First-principles data

[LC-ωPBE] Ag2Cu4As2Se3S5 [Cm] (remark: doubtful: it includes the strain energy of another functional's geometry): mixing energy relative to AgCu2AsS4 and AgCu2AsSe4 in the I-42m structure = 5.550 meV atom⁻¹
[MACE-MPA-0 (machine-learned potential)] monoclinic AgCu2AsSe3S [No. 8]: mixing energy relative to AgCu2AsS4 and AgCu2AsSe4 in the I-42m structure = 0.934 meV atom⁻¹
[LAK] orthorhombic AgCu2AsSe2S2 [No. 42] (remark: doubtful: it includes the strain energy of another functional's geometry): mixing energy relative to AgCu2AsS4 and AgCu2AsSe4 in the I-42m structure = 7.320 meV atom⁻¹